Task: estimate the r²SCAN with an RPA correction result for the intrinsic stacking fault (ISF) on (111) in SiC (No. 216).
Answer: planar fault energy 26.2 mJ/m²

Task: estimate the LDA on r²SCAN geometries result for the IDB* inversion domain boundary on (10-10) in ZnO (No. 186) (remark: not checked against measurements).
Answer: planar fault energy 189 mJ/m²

Task: estimate the PBEsol on r²SCAN geometries result for the (0001) lamella of four cubic-stacked layers in GaN (No. 186) (both faces together) (remark: not checked against measurements).
Answer: planar fault energy 88.9 mJ/m²

Q: What does HSE06 on r²SCAN geometries give for the (10-10) Holt-type IDB in InP (No. 186) (after sliding sideways from the ideal structure) (remark: not checked against measurements)?
A: The planar fault energy is 467 mJ/m².

Q: What does HSE06 on r²SCAN geometries give for the coherent twin boundary on (111) in GaAs (F-43m) (a rotation twin, under 3% compressive strain along the plane's normal, counting the work against that constant stress) (remark: not checked against measurements)?
A: The planar fault energy is 29.2 mJ/m².

Task: estimate the r²SCAN result for the coherent twin boundary on (111) in ZnTe (F-43m) (a rotation twin, under 2% compressive biaxial strain in the plane) (remark: not checked against measurements).
Answer: planar fault energy 7.3 mJ/m²

Q: What does RPBE on r²SCAN geometries give for the intrinsic stacking fault (ISF) on (111) in Ag (No. 225) (under 3% tensile strain along the plane's normal, counting the work against that constant stress) (remark: not checked against measurements)?
A: The planar fault energy is 5.8 mJ/m².

Q: What does LDA on r²SCAN geometries give for the antiphase boundary with (110) as its boundary plane in CdTe (No. 216) (after sliding sideways from the ideal structure, under 3% compressive strain along the plane's normal, counting the work against that constant stress) (remark: not checked against measurements)?
A: The planar fault energy is 939 mJ/m².

Q: What does LDA on r²SCAN geometries give for the extrinsic stacking fault on (0001) in BeO (P63mc) (remark: not checked against measurements)?
A: The planar fault energy is 101 mJ/m².

Task: estimate the r²SCAN result for the intrinsic stacking fault on (111) in Al (Fm-3m) (under 3% compressive strain along the plane's normal, counting the work against that constant stress) (remark: not checked against measurements).
Answer: planar fault energy 182 mJ/m²

Q: What does LDA on r²SCAN geometries give for the intrinsic stacking fault (ISF) on (111) in Pd (No. 225)?
A: The planar fault energy is 182 mJ/m².

Q: What does HSE06 on r²SCAN geometries give for the I2 stacking fault on (0001) in a random wurtzite Ga0.5Al0.5N alloy (without segregation) (remark: the same calculation in r2SCAN missed its lab check)?
A: The areal fault energy is 118 mJ/m².

Q: What does r²SCAN give for the antiphase boundary with (110) as its boundary plane in ZnSe (No. 216) (after sliding sideways from the ideal structure, with 2×10²⁰ free electrons per cm³) (remark: not checked against measurements)?
A: The planar fault energy is 1882 mJ/m².

Q: What does r²SCAN give for the intrinsic stacking fault on (111) in a random fcc Ir0.75Rh0.25 alloy (without segregation) (remark: this method missed its lab check)?
A: The areal fault energy is 387 mJ/m².

Q: What does HSE06 on r²SCAN geometries give for the intrinsic stacking fault (ISF) on (111) in BN (No. 216) (with 10×10²⁰ free electrons per cm³) (remark: not checked against measurements)?
A: The planar fault energy is 271 mJ/m².

Task: estimate the r²SCAN result for the inversion domain boundary of the type IDB* on (10-10) in AlN (P63mc) (under 3% tensile strain along the plane's normal, counting the work against that constant stress) (remark: not checked against measurements).
Answer: planar fault energy 206 mJ/m²

Q: What does LDA on r²SCAN geometries give for the intrinsic stacking fault (ISF) on (111) in Cu (No. 225)?
A: The planar fault energy is 50.2 mJ/m².

Q: What does r²SCAN give for the intrinsic stacking fault (ISF) on (111) in Si (No. 227) (with 10×10²⁰ free electrons per cm³) (remark: not checked against measurements)?
A: The planar fault energy is 65.0 mJ/m².

Task: estimate the LDA on r²SCAN geometries result for the extrinsic stacking fault (ESF) on (0001) in Mg (No. 194) (remark: not checked against measurements).
Answer: planar fault energy 58.4 mJ/m²

Task: estimate the PBEsol on r²SCAN geometries result for the intrinsic SF on (111) in a disordered face-centred cubic Ir0.5Rh0.5 alloy (without segregation) (remark: the same calculation in r2SCAN missed its lab check).
Answer: areal fault energy 294 mJ/m²

Task: estimate the RPBE on r²SCAN geometries result for the stacking fault on (001) in TiSi2 (Fddd) (with a shift of 1/4[110], axes b < a < c) (remark: the same calculation in r2SCAN missed its lab check).
Answer: planar fault energy 164 mJ/m²

Q: What does RPBE on r²SCAN geometries give for the (111) superlattice intrinsic stacking fault in Al3Sc (No. 221) (with a shift of 1/3[-1-12], under 2% compressive biaxial strain in the plane) (remark: the same calculation in r2SCAN missed its lab check)?
A: The planar fault energy is 247 mJ/m².

Task: estimate the HSE06 on r²SCAN geometries result for the antiphase boundary on (110) in GaP (F-43m) (after sliding sideways from the ideal structure, under 3% compressive strain along the plane's normal, counting the work against that constant stress) (remark: not checked against measurements).
Answer: planar fault energy 600 mJ/m²

Q: What does PBEsol on r²SCAN geometries give for the intrinsic stacking fault (ISF) on (111) in Pb (No. 225)?
A: The planar fault energy is 48.0 mJ/m².